monoclinic Al2O3(100) on top of Zn2SnO4(011) [spinel (111)] by r²SCAN+rVV10 with HSE06 band edges -> barrier height for electrons going from Zn2SnO4 to Al2O3 3.88 eV